Computed values

[r2SCAN+rVV10] NiAl(110) (clean surface), O atom (bonded to C; one of 4 alike) of intact adsorbed W(CO)6, coverage 1.08 per nm² (remark: at best metastable, as a reacted form is lower): bond length d(O-C) = 1.15 Å, height h above the top non-H atom of the adsorbate-free slab = 3.3 Å
[rev-vdW-DF2//r2SCAN+rVV10] amorphous Si3N4 with surface densities of 4.3 NH2 and 4.3 NH per nm², reaction [C5H9O2]* + MoO2Cl2 → Cl* + [C5H9O2]MoO2Cl at a full inhibitor layer of pivalic acid (bound by tBuCOOH + NH2* → C5H9O2* + NH3; 3.4 per nm²), less one molecule per cell,, 1.16 nm² cell (remark: not checked against measurements; from a constrained structure, not a true saddle; its edge-sharing tetrahedra may be unusually reactive; one patch of a glass that a learned potential made; the slab has a lower form): transition-state level, with the zero of energy at the separated reactants = 0.48 eV, activation energy from the adsorbed state = 1.30 eV
[RPBE at r2SCAN's lattice] 4H-CSi (space group P6_3mc, #186), N replacing C complexed with interstitial O, 4H polytype, charge +1, Cs symmetry, local vibrational mode: the 2nd highest of 2, in a phonon gap (remark: its lab check passed, but had no case like this): harmonic vibrational frequency = 716 cm⁻¹
[r2SCAN+rVV10] Hf0.5Zr0.5O2:Sb (12.5 cat%) in the monoclinic P21/c phase with compensating V_O on 3.12% of sites, stress-free, one quasi-random Hf14Zr14Sb4O62 cell (remark: not checked against measurements): one third of the trace of the optical dielectric tensor = 4.96
[scalar-relativistic CCSD(T)] isolated neutral H–Ne atom pair, lowest electronic state found, relative to the separate atoms (remark: not checked against measurements): two-body interaction energy at 0.6 Å separation = 13.99 eV, two-body interaction energy at 0.7 Å separation = 8.795 eV, two-body interaction energy at 0.8 Å separation = 6.194 eV, two-body interaction energy at 0.9 Å separation = 4.664 eV, two-body interaction energy at 1 Å separation = 3.570 eV, two-body interaction energy at 1.1 Å separation = 2.714 eV
[rev-vdW-DF2] tmm adsorbed on Al-terminated θ-CuAl2(001), tmm: trimethylenemethane: sum of net atomic Bader charges over the adsorbate = -1.51 e, work function change upon adsorption at one adsorbate per 1.46 nm² = -0.24 eV, maximum harmonic vibrational wavenumber of the adsorbate = 3052 cm⁻¹
[r2SCAN+rVV10] clean amorphous InGaZnO4 surface, In atom (bonded to 2 C and N, and to O of the surface) of intact adsorbed (3-dimethylaminopropyl)dimethylindium, coverage 0.86 per nm² (remark: one small patch, and a learned potential made the glass; partly dissociated, with a bond stretched by over 18%; at best metastable, as a reacted form is lower): smallest bonded In–C distance = 2.16 Å, distance from In to its farthest bonded C neighbor = 2.18 Å, bond length d(In-N) = 2.34 Å, distance from adsorbate In to the bonded surface O atom = 2.09 Å, height h above the top non-H atom of the adsorbate-free slab = 1.4 Å
[CCSD(T)//ωB97X-D3(BJ)] dissociative electron ionisation of an isolated SnH2(CO) molecule into SnH(CO)⁺, atomic hydrogen and 2 outgoing electrons (remark: not checked against measurements): thermodynamic energy threshold E_thr at 0 K = 9.61 eV
[HSE06//r2SCAN+rVV10] hydroxylated m-HfO2(001) [7.6 bridging OH nm⁻², 5.7 OH nm⁻² → F], removal of one surface atom as HfF4(g), 1.05 nm² cell (remark: not checked against measurements; an upper bound): lowest removal energy found among the sites, with any ligands supplied by the surface = 4.97 eV
[r2SCAN+rVV10] a free-standing (101) film of 3 cation layers cut from tetragonal (P42/nmc) ZrO2, indexed on a 3.6 × 3.6 × 5.2 Å cell, bare (remark: not checked against measurements): E_surf (mean of both faces) = 1.45 J/m^2, total energy relative to the bulk m-phase (P21/c) = 745.5 meV per cation, bulk energy difference ΔE, parent phase minus monoclinic (P21/c) phase = 60.9 meV per cation, absolute vacuum-level difference between the two surfaces = 0.00 eV
[ωB97M(2)//PBE0-D3(BJ)] gas-phase reaction TiCp2Cl2 + NH3 → TiCp2Cl(NH2) + HCl (remark: not checked against measurements): heat of reaction at 298 K (ΔH, negative if exothermic) = 85.4 kJ mol⁻¹
[ωB97X-D3(BJ)] gaseous Ni(CO)3(CNMe)⁻, doublet, anion of: tricarbonyl(methyl isocyanide)nickel (remark: the ion is at best metastable): net atomic charge of nickel in the Hirshfeld scheme = -0.12 e, lowest CO ligand charge (Hirshfeld) = -0.15 e, Hirshfeld charge of the most positive CO ligand = -0.13 e, Hirshfeld charge on the methyl isocyanide ligand = -0.44 e, Hirshfeld spin population on the Ni atom = 0.06, lowest CO ligand spin population (Hirshfeld) = 0.07
[r2SCAN] amorphous In-Ga-Zn oxide (In:Ga:Zn = 2:1:2), In atom (bonded to 6 O and 1 H; to 6 O without the defect; 1.94 Å from the defect) at interstitial H (charge -1; as H on metal; nearest metals Ga at 1.7 Å, In at 1.9 Å, In at 3.0 Å, Ga at 3.0 Å and In at 3.2 Å) (remark: such values missed their lab check, which had only other elements; a learned potential made the glass; usually not the lowest form at this charge): ¹¹⁵In nuclear quadrupole coupling constant (C_Q) = 139 MHz, ηQ = 0.31
[r2SCAN+rVV10 with PBEsol's Born charges and ε∞] anatase TiO2 supercell of 8 formula units with 2 Ti replaced by Mg and 2 O vacancies, lowest arrangement found, stress-free, space group P21, the ideal anatase cell's axes a ≤ b, single domain at 0 K and fixed strain (remark: this method missed its lab check; the anatase cell is probably only metastable; the anatase cell is partly reconstructed): large-signal εr (E ∥ c, ±1 MV/cm) = 22.4, P_ind (1 MV/cm, c axis, stiffer polarity) = 1.89 μC/cm2, stored energy density U for a 1 MV/cm field in the less polarizable sense of the c axis = 0.94 J/cm³, change in c-axis polarization on applying 1 MV/cm along c with the softer polarity = 1.90 μC/cm2, stored energy density at 1 MV/cm along c (softer field polarity) = 0.95 J/cm³
[a collision-limit estimate on ωB97M(2)//PBE0-D3(BJ)] the gas-phase reaction YBr2 → YBr + Br (remark: not checked against measurements): log10 k∞ (s⁻¹), upper bound, 200 °C = -31.2, log10 k∞ (s⁻¹), upper bound, 300 °C = -23.1, log10 k∞ (s⁻¹), upper bound, 400 °C = -17.5
[HSE06 + Boltzmann transport with a constant mean free path] β1-NiZn (space group P4/mmm, #123), r2SCAN structure (remark: not checked against measurements): transverse orbital magnetoresistance Δρ/ρ at Bλ = 100 T nm (averaged over three axes) = 0.48 %, transverse orbital magnetoresistance Δρ/ρ at Bλ = 1000 T nm (averaged over three axes) = 15 %, three-axis-averaged longitudinal orbital magnetoresistance at Bλ = 100 T·nm = 0.089 %, three-axis-averaged longitudinal orbital magnetoresistance at Bλ = 1000 T·nm = 2.0 %